Ge(100)-(2×1), with one SH and one H on each dimer, and every SH on the same side of the row, F atom (in F5W; bonded to W; F-W 1.88 Å; one of 4 alike) of the adsorbed product of the step S-H* + WF6 → S-WF5* + HF, coverage 0.78 per nm²
functional: r²SCAN on r²SCAN+rVV10 geometries
remark: the product may have lower forms; less sure, as electrons probably drifted into a level that the hole pulls down
final-state partial charge on F from Bader analysis, including the charge of the core hole: 0.01 e
screening electrons gained by the adsorbate with the core hole (Bader count, which overstates charge transfer): 0.36

bare Al(111), ordered monolayer of the thiol C6H5F9S (R-SH → RS* + ½ H2, R = 1H,1H,2H,2H-perfluorohexyl), 2.9 molecules per nm², 1 per cell
functional: r²SCAN+rVV10 on rev-vdW-DF2 geometries
remark: this kind of calculation missed its lab check; such changes were mostly too negative; a thicker slab binds a little more weakly
work function change upon coating: 0.15 eV

amorphous Ga2O3, O atom (bonded to 3 Ga at 1.86 to 1.89 Å), defect-free, quenched sample 5
functional: r²SCAN with semicore states
remark: such values missed their lab check; a learned potential made the glass
NQCC C_Q for ¹⁷O: 5.67 MHz

hydroxylated α-Al2O3(1-102), with 4.1 terminal OH and 4.1 bridging OH per nm², surface Al atom (bonded to 5 O, and to Cl of the adsorbate; 1.6 Å below the adsorbate-free surface's top heavy atom) beside reacted SiH2Cl2 (split into ClH2Si (on O) and Cl (on Al)), coverage 0.82 per nm²
functional: r²SCAN on r²SCAN+rVV10 geometries
remark: other products may be lower
ground-state Bader charge of Al: 2.50 e
final-state partial charge on Al from Bader analysis, including the charge of the core hole: 2.87 e

gaseous SbH2(NEtMe), name: (ethylmethylamido)dihydridoantimony
functional: G0W0@ωB97X-D3(BJ)//ωB97X-D3(BJ)
vertical ionization energy from occupied level 1 (counted from the HOMO, degenerate levels as one): 8.4 eV

monoclinic HfO2 (space group P21/c, #14), Ba substitutional on Hf adjacent to a Ta substitutional on Hf, defect charge 0, electron spin 1/2, point symmetry ~C1
functional: HSE06
remark: this charge is never the stable one
net unpaired spin on all barium atoms combined: 0.02 electrons
net unpaired spin on all hafnium atoms combined: -0.03 electrons
net unpaired spin on all oxygen atoms combined: 1.01 electrons
net unpaired spin on all tantalum atoms combined: 0.00 electrons

gaseous Hf(NHtBu)(OMe)3, name: (tert-butylamido)trimethoxohafnium
functional: PBE0-D3(BJ)//ωB97X-D3(BJ)
remark: not checked against measurements
vertical ionization energy: 7.81 eV
AIE: 7.33 eV

diamond (C), N on a lattice site adjacent to O on a lattice site, charge state -1, Cs symmetry
functional: PBEsol at r²SCAN's lattice
average O–C bond length over 2 bonds to the defect O: 1.377 angstrom
average N–C bond length over 3 bonds to the defect N: 1.445 angstrom

PtSi (space group Pnma, #62), MnP-type, b < a < c, uniaxial tension along [100], all other stress components relaxed
functional: r2SCAN
remark: in r2SCAN the structure is unstable, or nearly so, even before it's strained
interatomic distance for the most elongated Pt–Pt neighbor pair under 11.5% tensile strain: 3.190 angstrom
interatomic distance for the most elongated Pt–Pt neighbor pair under 12.5% tensile strain: 3.219 angstrom
interatomic distance for the most elongated Pt–Pt neighbor pair under 13.8% tensile strain: 3.253 angstrom
interatomic distance for the most elongated Pt–Pt neighbor pair under 15% tensile strain: 3.288 angstrom

(101) surface of α-cristobalite SiO2 with 4.9 Q³ silanols/nm², band of the Hf-O stretch of OH bonded to Hf (mixed with the bend of OH bonded to Hf; the 2nd highest in wavenumber of 3 such; one mode per cell) at the reacting site after the step O-HfCl(OH)2* + H2O → O-Hf(OH)3* + HCl (earlier: HfCl4 binds at O-H and loses Cl as HCl, then H2O replaces the grafted group's Cl with OH, releasing HCl (twice)), computational cell 1.6 nm² in area
functional: PBEsol
remark: not checked against measurements; the product may have lower forms; rough, from few k-points
IR band intensity per simulation cell (sum over both field directions parallel to the surface): 78 km/mol

amorphous InGaZnO4 quenched at 3 K/ps, Ga atom (bonded to 4 O; 3.87 Å from the defect) at an O vacancy (charge +2; the missing O was bonded to 1 In, 1 Ga and 1 Zn; nearest metals In at 2.1 Å, Ga at 2.4 Å, Zn at 2.7 Å, Ga at 3.6 Å and Ga at 3.7 Å)
functional: r2SCAN
remark: not checked against measurements; a learned potential made the glass; includes a lasting rearrangement of the glass; without the cell's charged background, about 0.2 eV higher per unit of positive charge; with the core hole its sign may differ
initial-state Ga 1s core-level shift (CLS) from the mean Ga binding energy in the defect-free film: 0.34 eV
initial-state contribution to the Ga 1s binding energy shift, referenced to the same atom with no defect present: 0.49 eV

adsorbed MoO2Br2 on the Si-terminated (110) surface of Mo3Si at a preadsorbed Si coverage of 17.7 atoms nm⁻², slab area 1.35 × 10⁻¹⁴ cm² per cell
functional: rev-vdW-DF2
remark: the surface itself rearranges; an adsorbed state may be short-lived; the search may have missed a lower arrangement of the layer
smallest bond length between Mo of the adsorbate and Si of the surface: 2.41 angstrom
smallest bond length between Br of the adsorbate and Si of the surface: 2.81 angstrom
smallest bond length between O of the adsorbate and Si of the surface: 1.64 angstrom
maximum Mo–Br bond distance in the adsorbate: 2.63 angstrom
r(Mo–O) within the adsorbate: 2.00 angstrom

a-InGaZnO (In:Ga:Zn = 2:1:3), Zn atom (neighbours O at 1.96, 2.11, 2.15, 2.18 and 2.18 Å; nearest metal Ga at 2.84 Å; 2.64 Å from the defect) at interstitial H (charge +1; as a hydroxyl; nearest metals Zn at 2.4 Å, Ga at 2.4 Å, In at 2.4 Å, Zn at 2.6 Å and In at 2.7 Å)
functional: LAK on r²SCAN geometries
remark: such values missed their lab check; a learned potential made the glass; includes a lasting rearrangement of the glass
⁶⁷Zn NMR quadrupolar coupling parameter C_Q: 25.2 MHz
electric-field-gradient (EFG) asymmetry η: 0.45

w-AlN, B substitutional on Al adjacent to a C substitutional on N, charge 0, spin 1/2, about C1 symmetry, nucleus: Al with 3 N at 1.87 to 1.91 Å and 1 C at 2.02 Å, 2.02 Å from the atom with the most spin
functional: DD-PBE0 on HSE06 geometries
quadrupole coupling constant C_Q(²⁷Al): 4.02 MHz
spin-up minus spin-down electron count in the atom's Voronoi cell: 0.028 electrons

amorphous Ga-Zn-O with Ga:Zn = 2:1, Ga atom (bonded to 5 O at 1.91 to 1.97 Å), no defects, quench #5
functional: LAK on r²SCAN geometries
remark: such values missed their lab check; a learned potential made the glass
⁷¹Ga quadrupolar coupling constant C_Q: 13.7 MHz

polar Pca2₁ phase of ZrO2 with 6.25 cat.% Ga and compensating vacancies on 1.56% of O sites, (001) film, -1% biaxial strain, Zr30Ga2O63 SQS cell, homogeneous polarization switching via Pbcm with O crossing the cation planes
functional: PBEsol
remark: not checked against measurements
polarization reversal barrier: 121.9 meV per formula unit
end-point energy difference of the switching path (final minus initial) at fixed dopant arrangement: 9.6 meV per formula unit
P_sp (half the switching charge along c): 70.1 μC cm⁻²